Computed values

1. hydroxylated rutile SnO2(110) slab, 4.7 terminal OH and 4.7 μ-OH per nm², Ga atom (in C4H10Ga; bonded to 2 C, and to 2 O of the surface) of the adsorbed product of the step O-H* + GaEt3 → O-GaEt2* + C2H6, at a coverage of 0.78/nm²: r2SCAN ΔSCF on r2SCAN+rVV10 geometries (remark: its lab check passed, but had no case like this; its calibration, in a metal, may not carry over; the product may have lower forms) EB(Ga 2p3/2) (adsorbate-free surface E_vac = 0, calibrated to one experimental line) 1122.05 eV
2. Ti2AlN in P63/mmc, migration of the rhenium interstitial: PBEsol on r2SCAN geometries (remark: not checked against measurements) migration barrier within the (001) plane 0.71 eV, highest saddle-point energy along the Re diffusion path relative to bulk Re 3.64 eV
3. alpha-GaN, substitutional iridium impurity at the gallium site (Ir_Ga), minimum-energy configuration at every charge state: r2SCAN meta-GGA (remark: not checked against measurements) relaxation volume of the defect with charge 0 5.0 Å³, strain derivative of the formation energy in charge state 0 under tensile biaxial strain in the (001) plane -148 meV/%, strain derivative of the defect formation energy for uniaxial stress along [100] (tensile strain positive), charge state 0, minimum over defect orientations -74 meV/%, strain derivative of the defect formation energy for uniaxial stress along [100] (tensile strain positive), charge state 0, maximum over defect orientations -38 meV/%
4. Sn–O bond cleavage in Sn(OH)3-OSn(OH)3 (SnO2 cluster model) by acetic acid in aqueous solution, 3 additional explicit waters, etchant concentration 1 mol/L, via initial coordination of the entering group to the metal: r2SCAN-D4/SMD//B3LYP-D4 (remark: this method missed its lab check; includes the metal's uptake of water; the metal may hold too few waters; forms with a further bridge, which can be much lower, were left out) Gibbs free energy of the reactant complex relative to the separated reactants at 25 °C -93.7 kJ/mol, relative Gibbs energy of TS1 (Sn-O formation, 25 °C, separated reactants taken as zero) -77.1 kJ/mol, relative free energy of the pre-cleavage intermediate carrying a new non-aqua ligand on the metal (25 °C, sum of isolated reactants set to zero) -121.2 kJ/mol, G(TS2) − G(separated reactants) for Sn–O bond breaking with H transfer at 25 °C -75.6 kJ/mol, ΔG of the product complex vs. separated reactants (25 °C) -109.1 kJ/mol
5. IrSi in Pnma, substitutional vanadium impurity at the iridium site, chemical potentials bounded by the elemental phases or spontaneous vacancy formation, competing compounds not considered: r2SCAN meta-GGA (remark: not checked against measurements) defect formation energy of dissolved V, Ir-rich chemical potentials, bulk V reference 0.62 eV, defect formation energy of dissolved V, Si-rich chemical potentials, bulk V reference -0.85 eV
6. first transition state in the aqueous oxidation of the Si-H bond of SiH(GeH3)(OH)-H (a cluster model of SiGe) by HO2⁻, 3 further explicit waters, etchant at 1 mol/L, multistep oxidation; at this point: Si-O forms: B3LYP-D4/C-PCM Si-H bond distance (bond to the leaving group) 1.505 Å, magnitude of the imaginary wavenumber 83 cm⁻¹, interatomic distance r(Si-O) for the developing bond 2.409 Å, entering group–reaction centre–leaving group angle 176 degrees
7. HfSiO4 in I41/amd, Mn on Hf's site, net spin 5 μB at charge +2 and 4 μB at charge +1: HISS (remark: the spin is unsure; one vibration describes it poorly; the carrier changes its orbital on the way; from an extrapolated curve; such barriers missed their lab check, and real ones can be far lower) classical thermal barrier for hole capture from the 1D configuration-coordinate model, starting charge state +1 0.20 eV, Marcus barrier height for hole trapping at the defect with charge +1 0.17 eV
8. monoclinic Ga2O3, substitutional selenium impurity at the oxygen site (Se_O), 4-coordinate O site, mean O–Ga bond length 2.01 Å, spin-only moments 1 μB (charge +5) and 0 μB (charge +4): HISS (remark: it has rearranged away from the named sites; one charge is never the lowest (negative U); an unsure charge correction; such values missed their lab check) lattice relaxation energy in charge state +5, starting from the relaxed structure of charge state +4 1.33 eV, Huang–Rhys factor in charge state +5, starting from the geometry of charge state +4 37, energy of the effective phonon mode at charge +5, 1D configuration coordinate for the +5/+4 transition 31 meV, lattice relaxation energy in charge state +4, starting from the relaxed structure of charge state +5 1.58 eV, Huang–Rhys factor in charge state +4, starting from the geometry of charge state +5 41, energy of the effective phonon mode at charge +4, 1D configuration coordinate for the +5/+4 transition 34 meV
9. amorphous Ga-Zn-O with Ga:Zn = 1:1, O atom (bonded to 1 Ga and 3 Zn; 3.78 Å from the defect) at an O vacancy holding two H (charge +2; as one H on metal and a hydroxyl; the missing O was bonded to 2 Ga and 1 Zn; nearest metals Ga at 1.8 Å, Zn at 2.2 Å, Ga at 2.9 Å, Zn at 3.1 Å and Ga at 3.2 Å): r2SCAN meta-GGA (remark: not checked against measurements; a learned potential made the glass; without the cell's charged background, about 0.2 eV higher per unit of positive charge; with the core hole its sign may differ) O 1s XPS binding energy shift (initial-state approximation) referenced to the mean of all O sites in the defect-free film 0.28 eV, initial-state chemical shift of the O 1s XPS binding energy from the same atom's defect-free value 0.22 eV
10. amorphous In-Zn-O with In:Zn = 1:2, In atom (bonded to 6 O at 2.16 to 2.27 Å), quenched, defect-free, sample ID 3: HSE06 on r2SCAN geometries (remark: such values missed their lab check, which had only other elements; a learned potential made the glass) ¹¹⁵In nuclear quadrupole coupling constant (C_Q) 107 MHz
11. amorphous In-Ga oxide (In:Ga = 2:1), O atom (bonded to 2 In and 1 Ga; 3.12 Å from the defect) at interstitial H (charge -1; as H on metal; nearest metals In at 1.9 Å, In at 2.3 Å, Ga at 3.0 Å, Ga at 3.1 Å and In at 3.2 Å): r2SCAN meta-GGA (remark: such values missed their lab check; a learned potential made the glass; usually not the lowest form at this charge) ¹⁷O quadrupole coupling constant (C_Q) 4.94 MHz, electric field gradient asymmetry parameter 0.49
12. MoP in P-6m2, substitutional lithium impurity at the molybdenum site (Li_Mo), chemical potentials bounded by the elemental phases or spontaneous vacancy formation, competing compounds not considered: RPBE on r2SCAN geometries (remark: not checked against measurements) defect formation energy of dissolved Li, Mo-rich chemical potentials, bulk Li reference 1.03 eV, defect formation energy of dissolved Li, P-rich chemical potentials, bulk Li reference -0.23 eV
13. a free-standing (011) film of 8 cation layers cut from polar orthorhombic (Pca21) HfO2, polar axis c, with 1 × (NH2⁻ added on the positive face and H⁺ added on the negative face) per 37 Å² cell: one-shot HSE06 on r2SCAN+rVV10 orbitals and geometries (remark: not checked against measurements; the bare film is only metastable) ΔE_rxn per pair of charges added to the faces (clean-slab reference, NH3 consumed, exothermic if negative) -2.143 eV
14. Pt(MeCp)Me3 adsorbed on fluorinated bixbyite Y2O3(111), with 3.1 bridging F per nm², non-dissociative adsorption, θ = 0.52 nm⁻²: r2SCAN+rVV10 shortest bond from adsorbate C to surface Y 3.10 Å, largest-magnitude change in Pt-C bond length on adsorption (signed) 0.058 Å, largest adsorption-induced change in C-C bond length 0.010 Å
15. amorphous In-Ga-O with In:Ga = 1:5, In atom (bonded to 5 O; 3.53 Å from the defect) at an O vacancy holding two H (charge +2; as one H on metal and a hydroxyl; the missing O was bonded to 3 Ga; nearest metals Ga at 1.8 Å, Ga at 2.1 Å, Ga at 2.1 Å, Ga at 3.1 Å and Ga at 3.6 Å): HSE06 on r2SCAN geometries (remark: such values missed their lab check, which had only other elements; a learned potential made the glass; the sign means little, as η is near 1) ¹¹⁵In nuclear quadrupole coupling constant (C_Q) 286 MHz
16. CeO2 in Fm-3m, CaF2-type, under uniaxial tensile stress along [100]: r2SCAN meta-GGA (remark: run without spin, though a magnetic state lies lower at the highest stress; past the first instability in r2SCAN) ρv² of the slowest elastic wave at 7.5% elongation 20.0 GPa, ρv² of the slowest elastic wave at 10% elongation 7.8 GPa, ρv² of the slowest elastic wave at 15% elongation -16.2 GPa, ρv² of the slowest elastic wave at 25% elongation -58.1 GPa, ρv² of the slowest elastic wave at 37.5% elongation -93.6 GPa